DFT results

HSE06 predicts that tungsten replacing hafnium (W_Hf) in monoclinic HfO₂ (net magnetization 1 μB (q = +1), 2 μB (q = 0)) (remark: the host also self-traps holes; such barriers missed their lab check, and real ones can be far lower) has a Marcus capture barrier (hole capture at charge 0) of 1.59 eV.